Calculated properties

1. orthorhombic Ba<sub>4</sub>P<sub>2</sub>O [Cmce], -0.5% biaxial strain parallel to (001): r2SCAN+SOC strain-induced change in total energy 0.299 meV/atom, average in-plane normal stress (+ tensile, − compressive) -0.303 GPa
2. tetragonal TiPtAu [P4/nmm]: PBEsol c<sub>33</sub> 327.4 GPa, c<sub>44</sub> 81.87 GPa, Poisson's ratio from the Hill-averaged bulk and shear moduli 0.381
3. YZr3Al8 [R3m]: optB88-vdW E<sub>form</sub> -0.53 eV/atom
4. hexagonal Zr<sub>4</sub>MgSiC<sub>2</sub> [P-6m2]: PBEsol average volume per atom 17.2 A^3/atom
5. cubic Ca<sub>3</sub>PBr<sub>3</sub> [Pm-3m], uniaxially strained by -1.5% along [001]: r²SCAN average volume per atom 28.5 A^3/atom
6. triclinic B<sub>6</sub>As<sub>3</sub>PSb<sub>2</sub> [P1]: PBEsol hole effective mass (harmonic mean over directions) 0.244 m0, Voigt–Reuss–Hill shear modulus 115.5 GPa, Hill Young's modulus E<sub>H</sub> 267.7 GPa, max. Γ phonon freq. (computed cell) 728.9 cm-1, mixing energy relative to B<sub>3</sub>As<sub>2</sub>Sb and B<sub>3</sub>P<sub>2</sub>Sb in the Imm2 structure 2.602 meV/atom, Poisson's ratio from the Hill-averaged bulk and shear moduli 0.159
7. PdPtAgS3 [C2/m]: TPSSh average volume per atom 18.6 A^3/atom
8. trigonal MgZn<sub>7</sub>SSe<sub>7</sub> [P3m1]: PET-OMAD-S (machine-learned potential) lowest zone-centre optic mode frequency (negative when imaginary) 23.28 cm-1, average κ<sub>L</sub> at room temperature 10.38 W/m·K, κ<sub>lat</sub> ⊥ c at room temperature 11.41 W/m·K, phonon thermal conductivity along the c-axis at room temperature 8.329 W/m·K, orientation-averaged phonon thermal conductivity at room temperature for isotopically pure material 10.80 W/m·K
9. tetragonal Fr<sub>2</sub>CaCl<sub>4</sub> [I4/mmm]: LDA+SOC (remark: doubtful) hole effective mass (harmonic mean over directions) 1.542 m0
10. Sr2CuPdAl6 [Amm2]: LDA (VWN) calculated band gap 0.00 eV
11. Al4BAs5 [R3m]: LDA E<sub>form</sub> -0.27 eV/atom
12. chalcopyrite CdGeP2 [I-42d], -0.5% uniaxial strain along [001]: PBEsol lowest zone-centre optic mode frequency (negative when imaginary) 59.86 cm-1
13. cubic TiOsIrAl [F-43m]: r²SCAN lowest zone-centre optic mode frequency (negative when imaginary) 193.7 cm-1
14. triclinic Na<sub>2</sub>InBiIBr<sub>5</sub> [P1]: PBEsol lowest zone-centre optic mode frequency (negative when imaginary) 32.29 cm-1, one-third of the trace of the high-frequency dielectric tensor 4.801, n<sub>∞</sub> (orientational average) 2.191
15. rhombohedral LaNiCu<sub>2</sub> [R-3m]: optB86b-vdW N(E) within ~0.2 eV of E<sub>F</sub> 0.867 states/eV per atom, Fermi-surface average of v<sub>F</sub> 2.911 10⁵ m/s
16. orthorhombic TiTaSi<sub>4</sub> [F222]: HSE12s average volume per atom 14.1 A^3/atom